Simulation summary

- clean copper (111) versus OH-terminated amorphous HfO2 (6.7 OH/nm²), initial uptake of tetrakis(tert-butoxo)hafnium after the inhibitor acetylacetone (enol) (100 Pa; a layer with a one-molecule gap in each cell wherever it stays), gas-phase precursor at a pressure of 10 Pa: transition-state theory on optB88-vdW//r²SCAN+rVV10 (no better than guessing on published processes) (remark: r2SCAN+rVV10 missed its lab check on sticking probabilities; first steps on ideal surfaces, not a film's selectivity; one patch of a glass that a learned potential made; the limits are for a further step that takes 1 s or no time; this approach missed its lab check on selectivity; uptake on Cu(111) may be too high; uptake on HfO2 is rough) lower bound on the uptake rate on Cu(111) relative to that on HfO2 at 250 °C, as log10 13.6, lower bound on the uptake rate on Cu(111) relative to that on HfO2 at 350 °C, as log10 10.2, upper limit of log10 of the uptake rate on Cu(111) over that on HfO2 at 250 °C 16.6, upper limit of log10 of the uptake rate on Cu(111) over that on HfO2 at 350 °C 14.6